Calculated properties

* isolated neutral S–Sb atom pair, head-on approach along the lowest potential curve found, at the stated c.m. energy: scalar-relativistic Hartree-Fock (remark: not checked against measurements) minimum approach distance at an energy of 1000 eV 0.578 Å, minimum approach distance at an energy of 3000 eV 0.3887 Å
* clean (001) surface of C54-TiSi₂, tetrakis(dimethylamido)hafnium adsorbed on a full inhibitor layer of 3-hexyne (bound by hexyne → C6H9* + H*; 2.6 per nm²), 1.57 nm² periodic slab, gas held at 10 Pa: transition-state theory on r²SCAN+rVV10 (remark: not checked against measurements; the slab has a lower form; with estimated vibrations) log10 of the equilibrium fractional coverage by the intact molecule at 250 °C, ignoring reactions -9.6